Computed values

r2SCAN with HSE06 band edges predicts that V on Zr's site in KCuZrS3 (space group Cmcm) has a ZPL (e⁻ capture at q = 0) of 0.88 eV, a reorganisation energy λ for electron capture by a centre of charge 0 of 0.49 eV, a mean energy of the phonons coupled to electron capture by a center of charge 0 of 31 meV, a HR factor S, lower limit (e⁻ capture, charge state 0) of 15.9 and a classical barrier height Eb for radiationless electron capture at defect charge 0 of 0.08 eV.

r2SCAN+rVV10 with HSE06 band edges predicts that a Te vacancy in rock-salt lead(II) telluride (remark: further charges may be stable) has a ZPL energy for hole capture by the 0 charge state of 0.61 eV, a dFC (hole capture, initial charge state 0) of 0.24 eV, a mean phonon energy of the q → q + 1 hole-capture transition with q = 0 of 7 meV, a lower bound on the electron–phonon coupling strength (Huang–Rhys S) for hole capture at defect charge 0 of 35.9, a classical hole capture barrier (q = 0) of 0.14 eV and a PL band maximum ħω_max for radiative capture of a VBM hole in charge state 0 of 0.37 eV.

r2SCAN with HSE06 band edges predicts that a Ge-on-Sn antisite defect in ordered Sn₀.₅Ge₀.₅O₂ (space group No. 109) has a ZPL (e⁻ capture at q = +1) of 2.68 eV, a reorganisation energy λ for electron capture by a centre of charge +1 of 1.01 eV, a mean energy of the phonons coupled to electron capture by a center of charge +1 of 59 meV, a HR factor S, lower limit (e⁻ capture, charge state +1) of 17.0, a classical barrier height Eb for radiationless electron capture at defect charge +1 of 0.69 eV and a luminescence band maximum for radiative capture of an electron by the defect with charge +1 of 1.67 eV.

r2SCAN with HSE06 band edges gives Si on the B site in Ca₃SbBO₃ (space group No. 194) a ZPL energy for hole capture by the -1 charge state of 1.52 eV, a dFC (hole capture, initial charge state -1) of 0.67 eV, a mean phonon energy of the q → q + 1 hole-capture transition with q = -1 of 59 meV, a lower bound on the electron–phonon coupling strength (Huang–Rhys S) for hole capture at defect charge -1 of 11.3, a classical hole capture barrier (q = -1) of 0.27 eV and a PL band maximum ħω_max for radiative capture of a VBM hole in charge state -1 of 0.85 eV.